Computed values

H2PO4⁻-mediated hydrolysis of the Si–O linkage in the SiO2 model compound Si(OH)F2-OSiH3 under aqueous conditions, associative pathway, 3 additional explicit waters, etchant concentration 1 mol/L; ωB97M-V/C-PCM//B3LYP-D4 (remark: this method missed its lab check); ΔG of the reactant complex vs. separated reactants (25 °C): 5.1 kJ mol⁻¹; ΔG‡(TS1) vs. separated reactants (Si–O formation, 25 °C): 21.4 kJ mol⁻¹; G(first intermediate, adduct) − G(separated reactants) at 25 °C: 12.8 kJ mol⁻¹; relative Gibbs energy of TS2 (hydrogen transfer, 25 °C, separated reactants as zero): 11.7 kJ mol⁻¹; relative free energy at 25 °C of the adduct formed as the second intermediate, with the sum of the isolated reactants set to zero: 8.8 kJ mol⁻¹; relative Gibbs energy of intermediate 3 (adduct, 25 °C, separated reactants = 0): 27.9 kJ mol⁻¹
amorphous Si3N4 surface with 4.3 NH2 nm⁻² and 4.3 NH nm⁻², reaction NH2* + MeSH → SMe* + NH3 (MeSH = methanethiol), in-plane cell area 1.16 nm²; r2SCAN+rVV10 (remark: its edge-sharing tetrahedra may be unusually reactive; one patch of a glass that a learned potential made; the slab has a lower form); d_Si-S (new bond, product state): 2.16 angstrom
single interstitial Ir atom in a-Ni50Zr50, seeded in the largest open-volume sites and relaxed, site-averaged; DFT (r2SCAN) (remark: a learned potential made the glass); Bader partial charge of iridium at rest, not at the saddle point: -1.80 e; volume of the Bader basin of Ir at its resting site: 23.6 Å³; magnetic moment of Ir at its equilibrium site: 0.0 μ_B; nearest-neighbor distance of Ir in the relaxed structure: 2.57 angstrom
uptake of one C2H5NO2 molecule by [Sn(OH)4(H2O)2](aq) to produce [Sn(C2H4NO2)(OH)3(H2O)](aq) with loss of 2 H2O, ligand, in any protonation state: glycinate; ωB97M-V/C-PCM//B3LYP-D4 with no outer waters (remark: not checked against measurements, and ωB97M-V/SMD's mean absolute error on binding constants is 8.1 log units); log K at 25 °C: 10.9
TiCl4 on hydroxylated anatase TiO2(001) with 4.7 terminal OH per nm², molecular adsorption, coverage 0.78 nm⁻²; HSE06-D3//r2SCAN+rVV10 (remark: not checked against measurements; the real surface's reconstruction is left out; a bond of the surface opens); adsorption energy (negative if bound): -1.72 eV
Cl atom elimination from MoF3Cl2 upon gas-phase electron capture to leave the MoF3Cl⁻ anion; PBE0-D3(BJ)//ωB97X-D3(BJ) (remark: not checked against measurements); thermochemical threshold E_th(0 K): 0.08 eV
amorphous InGaZnO4 of low density (4.75 g/cm³), O atom (bonded to 1 In, 1 Ga and 1 Zn; 2.70 Å from the defect) at an O vacancy holding two H (charge +2; as one H on metal and a hydroxyl; the missing O was bonded to 2 In and 1 Zn; nearest metals In at 2.0 Å, Zn at 2.5 Å, Zn at 2.8 Å, Zn at 3.7 Å and Ga at 4.0 Å); DFT (r2SCAN) (remark: such values missed their lab check; a learned potential made the glass; includes a lasting rearrangement of the glass); ¹⁷O quadrupolar coupling constant C_Q: 4.76 MHz; quadrupolar asymmetry: 0.70
gas-phase ligand exchange Cu(Me-amd) + Si2H6 → CuH + CH3NC(CH3)N(CH3)SiH2SiH3, Me-amd: N,N'-dimethylacetamidinate; transition-state theory with Eckart tunneling on ωB97M-V//ωB97X-D3(BJ) (remark: not checked against measurements; overstated, as the saddle lies below the reactants; the pair may be trapped as a complex); high-pressure-limit log₁₀(reaction efficiency per collision) at 100 °C: -0.1; high-pressure-limit log₁₀(reaction efficiency per collision) at 200 °C: -0.5; high-pressure-limit log₁₀(reaction efficiency per collision) at 300 °C: -1.3; high-pressure-limit log₁₀(reaction efficiency per collision) at 400 °C: -2.1
AlN(0001) with three NH2 and one NH3 per four outermost Al atoms, one on each, Cl atom (bonded to Al; accepting an H bond from N) of intact adsorbed AlMe2Cl, adsorbed at a surface density of 1.00 × 10¹⁴ per cm²; r2SCAN on r2SCAN+rVV10 geometries (remark: the slab has an unscreened polarization field); net Bader charge of the chlorine atom in the ground state: -0.83 e; Bader atomic charge q(Cl) in the core-hole final state, hole charge counted: 0.00 e; change in adsorbate Bader electron population from the ground state to the core-hole state (overestimates electron transfer): 0.10
ZrPtGa (space group P-62m), r2SCAN structure; HSE06 + Boltzmann transport with a constant mean free path (remark: the same calculation in r2SCAN missed its lab check; so anisotropic that a polycrystal's value can lie far from the mean; numerically unsure, as it hardly conducts in one direction); weak-field ordinary Hall coefficient at 295 K with the magnetic field along the a axis: 0.125 ×10⁻¹⁰ m³/C; normal Hall coefficient at 295 K in a weak magnetic field parallel to c (negative for n-type conduction): -21.9 ×10⁻¹⁰ m³/C; ordinary R_H at 295 K (low-field limit, directional average, negative if electron-like): -7.20 ×10⁻¹⁰ m³/C
GaSb (gallium antimonide) (space group F-43m), (111) intrinsic stacking fault, 2% biaxial compressive strain in the plane; LDA on r2SCAN geometries (remark: not checked against measurements); fault energy per unit area: 36.0 mJ/m²
beryllium-doped wurtzite ZnO (8.33% of cation sites), (0001) thin film under 0% biaxial strain, one quasirandom Zn44Be4O48 supercell; r2SCAN+rVV10; mean Bader net atomic charge on zinc: 1.29 e; mean Bader net atomic charge on beryllium: 1.77 e; mean Bader net atomic charge on oxygen: -1.33 e
non-crystalline HfSiO4, one H2O molecule, static, min.-energy site, 1 cell, d(center–nearest atom) = 2.52 Å in pristine glass, min. contact d(H···O) = 2.16 Å; r2SCAN+rVV10 (remark: a learned potential made the glass; for the intact gas, which may also react with the glass); harmonic wavenumber ν̃ of the highest-frequency guest mode in a rigid glass matrix: 3720 1/cm; 2nd highest harmonic eigenfrequency of the guest with the glass immobilised: 3570 1/cm; ω_harm of the guest (3rd highest mode, fixed host): 1620 1/cm; 4th highest harmonic frequency from the guest-only partial Hessian: 600 1/cm; 5th highest harmonic frequency from the guest-only partial Hessian: 500 1/cm; 6th highest harmonic frequency from the guest-only partial Hessian: 390 1/cm
the reaction SiH2OH* → SiHOH* + H* on Ru/Si-terminated CsCl-type RuSi(110); r2SCAN+rVV10//rev-vdW-DF2 (remark: not checked against measurements); surface reaction energy ΔE, each adsorbate in its own cell: 0.17 eV
the gas-phase dissociative ionization e⁻ + ScCl2I → ScClI⁺ + Cl + 2 e⁻; r2SCAN-D4//ωB97X-D3(BJ) (remark: not checked against measurements); thermochemical threshold E_th(0 K): 12.09 eV
clean ruthenium (0001) surface, bis(ethylcyclopentadienyl)ruthenium adsorbed on a full inhibitor layer of hexafluoroacetylacetone (enol) (bound by Hhfac → C5HO2F6* + ½ H2; 2.5 per nm²), in-plane cell area 1.57 nm²; rev-vdW-DF2//r2SCAN+rVV10 (remark: not checked against measurements); energy of molecular adsorption, with negative values meaning bound: -0.62 eV